Calculated properties

monoclinic S$_{3}$SeZn$_{4}$ (No. 8), V$_\text{Se}^{0}$ center (site 1 of 2), 32 atoms per supercell; rev-vdW-DF2; computed largest E$_{g}$ near the Fermi energy 1.607 eV; computed HOMO-LUMO energy gap ΔE$_{HL}$ 1.607 eV
CrO$_{6}$Pd$_{2}$, Cr$_\text{Pd}^{0}$ center in a sheet, 27 atoms per supercell; TPSS (remark: doubtful); E$_{vac}$ − E$_{F}$ 7.18 eV
trigonal Ge$_{2}$Si (No. 164), C$_\text{Si}$ center (next to 3 Ge and 1 Si), 1/12 substitution; DD-RSH-CAM; computed largest E$_{g}$ near the Fermi energy 0.329 eV; computed HOMO-LUMO energy gap ΔE$_{HL}$ 0.329 eV
Fe$_{4}$NiPt, (110)-oriented film, about 8 Å thick, orientation given in the ordered crystal's axes, with copper in place of the outermost iron; HSEsol; net spin moment 1.23 μB per atom